DFT results

monoclinic La<sub>2</sub>Ag<sub>3</sub>Ga (Cm, No. 8); vdW-DF2 (remark: doubtful); density of states within about 0.2 eV of the Fermi energy 0.840 states/eV per atom